DFT results

[transition-state theory on r2SCAN+rVV10] amorphous Si₂N₂O slab bearing NH₂ (1.7 nm⁻²), OH (3.4 nm⁻²) and NH (3.4 nm⁻²), reaction N-H* + GeCl4 → N-GeCl3* + HCl, cell footprint 1.18 nm², gas pressure set to 10 Pa (remark: not checked against measurements; its edge-sharing tetrahedra may be unusually reactive; one patch of a glass that a learned potential made; the slab has a lower form): Arrhenius activation energy of desorption of the gaseous product (250 °C) = 0.34 eV, log10 of the prefactor of desorption of the gaseous product in s⁻¹ (250 °C) = 15.1, log10 of the rate constant of desorption of the gaseous product in s⁻¹ (250 °C) = 11.8
[PBE0-D3(BJ)//ωB97X-D3(BJ)] gas-phase dissociative electron attachment e⁻ + YCp3 → YCp2⁻ + Cp (remark: not checked against measurements): thermochemical threshold energy at 0 K = 3.56 eV
[DD-PBE0] one N atom replacing one O atom in a-InGaZnO₄ at a reduced density of 4.75 g/cm³, in place of an O atom that had two Ga neighbors at 1.83 and 1.85 Å and one Zn neighbor at 1.90 Å (remark: a learned potential made the glass; not checked against measurements, and a related check on crystals missed; one site in one model; includes a lasting rearrangement of the glass): transition level below conduction band (+1/-1) = 1.50 eV, transition level above valence band (+1/-1) = 2.64 eV
[rev-vdW-DF2] SiH₂OC(CF₃)(CHC(CF₃)(O)) adsorbed on the Rh(211) surface (remark: some starts fell apart, so it may be short-lived): O-Si bond length within the adsorbate = 1.81 Å, longest Si-H bond length within the adsorbate = 1.81 Å, longest C-F bond length within the adsorbate = 1.37 Å